* tetragonal (P42/nmc) ZrO2 with Ge on 6.25% of the cation sites, clamped to the polar phase's (001) plane at +1% biaxial strain, in its own lowest orientation, one quasi-random Zr30Ge2O64 cell: DFT (r2SCAN) (remark: the same calculation in r2SCAN+rVV10 missed its lab check; the tetragonal cell is distorted, and is tetragonal only on average) ΔE relative to the polar Pca2_1 film -10.9 meV per formula unit
* monoclinic P21/c ZrO2, in-plane lattice fixed to the polar phase's (111) plane at +1% biaxial strain, most stable orientation of this phase: r2SCAN+rVV10 (remark: not checked against measurements) ΔE relative to the polar Pca2_1 film 20.3 meV per formula unit
* antipolar orthorhombic (Pbca) Hf0.5Zr0.5O2 doped with 6.25 cat.% Ga, charge-compensated by oxygen vacancies on 1.56% of the O sites, coherent with the (111) plane of the polar phase at 0% biaxial strain, in its own most stable orientation, one SQS supercell (Hf15Zr15Ga2O63): DFT (LDA) (remark: not checked against measurements) ΔE relative to the polar Pca2_1 film -4.9 meV per formula unit
* monoclinic P21/c ZrO2 with 6.25% cation-site Sc doping and 1.56% of O sites vacant for charge compensation, coherent with the (001) plane of the polar phase at -3% biaxial strain, in its own most stable orientation, one SQS supercell (Zr30Sc2O63): HSE06 on r2SCAN+rVV10 geometries (remark: not checked against measurements) ΔE relative to the polar Pca2_1 film -46.5 meV per formula unit
* tetragonal (P42/nmc) ZrO2 with Y on 6.25% of the cation sites and compensating vacancies on 1.56% of the O sites, clamped to the polar phase's (111) plane at +1% biaxial strain, in its own lowest orientation, one quasi-random Zr30Y2O63 cell: HSE06 on r2SCAN+rVV10 geometries (remark: the same calculation in r2SCAN+rVV10 missed its lab check) ΔE relative to the polar Pca2_1 film 4.7 meV per formula unit
* monoclinic P21/c HfO2 with 3.12% cation-site Mg doping and 1.56% of O sites vacant for charge compensation, coherent with the (001) plane of the polar phase at +3% biaxial strain, in its own most stable orientation, one SQS supercell (Hf31MgO63): DFT-PBEsol (remark: not checked against measurements) ΔE relative to the polar Pca2_1 film -123.5 meV per formula unit
* Ce-doped antipolar orthorhombic Pbca ZrO2 with 6.25% of the cation sites occupied by Ce, coherent with the (001) plane of the polar phase at -1% biaxial strain, in its own most stable orientation, one SQS supercell (Zr30Ce2O64): HSE06 on r2SCAN+rVV10 geometries (remark: not checked against measurements) ΔE relative to the polar Pca2_1 film -8.7 meV per formula unit
* polar orthorhombic (Pca21) Hf0.5Zr0.5O2 with Sc on 6.25% of the cation sites and compensating vacancies on 1.56% of the O sites, clamped to the polar phase's (111) plane at 0% biaxial strain, in its own lowest orientation, one quasi-random Hf15Zr15Sc2O63 cell: r2SCAN+rVV10 (remark: not checked against measurements) ΔE relative to the polar Pca2_1 film -0.1 meV per formula unit